Task: estimate the G0W0 with spin-orbit coupling result for Cs2GeCl6 (Fm-3m).
Answer: theoretical energy band gap 5.0 eV

Q: What does HSE06 hybrid DFT give for Ca$_2$YNbO$_6$ (P2$_1$/c)?
A: The theoretical energy band gap is 5.0 eV.

Q: What does r2SCAN meta-GGA give for Y$_5$CuS$_4$ (C2/m)?
A: The theoretical energy band gap is 0.0 eV.

Task: estimate the HSE06 hybrid DFT result for Bi$_{31}$NiO$_{32}$Se$_{16}$ (P4mm).
Answer: theoretical energy band gap 0.8 eV

Experiment gives V5Si3 (I4/mcm) a band gap of 0 eV (metallic, no gap).
Q: What does DFT (PBEsol) give for V5Si3 (I4/mcm)?
A: The theoretical energy band gap is 0.0 eV.

Q: What does HSE06 hybrid DFT give for Sb3Se6Sm (No. 11) (remark: 4f levels left out)?
A: The theoretical energy band gap is 1.1 eV.

In the lab, SrCu2O2 (I41/amd) shows an optical gap of 3.3 eV (tetragonal, direct, approximate).
Q: What does HSEsol give for SrCu$_2$O$_2$ (I4$_1$/amd)?
A: The theoretical energy band gap is 3.1 eV.

Task: estimate the HSE06 hybrid DFT result for Sn$_5$O$_6$ (P2$_1$/c).
Answer: theoretical energy band gap 2.2 eV

Task: estimate the HSE06 hybrid DFT result for CaY2S4 (Pnma).
Answer: theoretical energy band gap 2.5 eV

Q: What does HSE06 hybrid DFT give for Sr6CdSn(BO3)6 (R-3)?
A: The theoretical energy band gap is 5.6 eV.

Task: estimate the r2SCAN meta-GGA result for rutile palladium(IV) oxide.
Answer: theoretical energy band gap 0.0 eV

As measured, IrAs2 (P21/c) has an optical gap of 1.0 eV (300 K, direct, approximate).
Task: estimate the G0W0 with spin-orbit coupling result for iridarsenite (iridium diarsenide).
Answer: theoretical energy band gap 1.2 eV

Q: What does r²SCANh give for AgZnInSe3 (Cm)?
A: The theoretical energy band gap is 1.0 eV.

Task: estimate the HSE06 hybrid DFT result for Pt$_{11}$GeS$_{24}$ (R-3).
Answer: theoretical energy band gap 1.1 eV

Experiment gives Na2In2GeSe6 (Cc) a band gap of 2.47 eV (monoclinic).
Q: What does GW (G0W0 from r²SCAN) give for Na$_2$In$_2$GeSe$_6$ (Cc) (start: r²SCAN)?
A: The theoretical energy band gap is 3.1 eV.

Task: estimate the HSE06 hybrid DFT result for Ag$_2$HgSiSeS$_3$ (Pmn2$_1$).
Answer: theoretical energy band gap 1.4 eV

Task: estimate the HSE06 hybrid DFT result for PrRhBr (P-3m1) (remark: 4f levels left out).
Answer: theoretical energy band gap 0.0 eV

Q: What does HSE06 hybrid DFT give for CdAl$_4$As$_3$PSe (R3m)?
A: The theoretical energy band gap is 2.1 eV.

Task: estimate the rev-vdW-DF2 result for SbTe (P-3m1).
Answer: theoretical energy band gap 0.0 eV

Task: estimate the DD-r²SCANH with spin-orbit coupling result for Ca$_4$ZnO$_5$ (R-3m).
Answer: theoretical energy band gap 6.3 eV

Q: What does HSE06 hybrid DFT give for Mg2Cd3Se5 (Cmc21)?
A: The theoretical energy band gap is 2.3 eV.

Q: What does r2SCAN meta-GGA give for Cu2CdSiSe3S (Cm)?
A: The theoretical energy band gap is 0.9 eV.

Task: estimate the r²SCAN+rVV10 result for Hf$_3$Se (Cmcm).
Answer: theoretical energy band gap 0.0 eV

Q: What does HSEsol give for Bi$_3$PdTa$_{12}$O$_{36}$ (P1)?
A: The theoretical energy band gap is 2.5 eV.

Q: What does r2SCAN meta-GGA give for Zr36C (P-3m1) (no spin)?
A: The theoretical energy band gap is 0.0 eV.

Q: What does HSE06 hybrid DFT give for Ag16Ge7SiO24 (P1)?
A: The theoretical energy band gap is 1.6 eV.

Task: estimate the r²SCAN+rVV10 result for the silver manganese bromide AgMnBr4 (No. 14).
Answer: theoretical energy band gap 0.2 eV

When SrCu2GeS4 (trigonal) is measured, the band gap is 2.8 eV.
Q: What does an optimally tuned hybrid with spin-orbit coupling give for SrCu$_2$GeS$_4$ (I-42m)?
A: The theoretical energy band gap is 2.3 eV.

Q: What does HSE06 hybrid DFT give for Ba$_{15}$Zr$_4$Ti$_{12}$SnO$_{48}$ (R3m)?
A: The theoretical energy band gap is 3.5 eV.

Task: estimate the HSE06 hybrid DFT result for ordered Rb$_{0.75}$Li$_{0.25}$O$_2$ (I4/mmm).
Answer: theoretical energy band gap 0.3 eV

Q: What does r²SCAN+rVV10 give for LiIn$_5$Te$_8$ (P-42m)?
A: The theoretical energy band gap is 1.0 eV.

Q: What does r2SCAN meta-GGA give for Cu$_3$AlS$_4$ (I-42m)?
A: The theoretical energy band gap is 0.0 eV.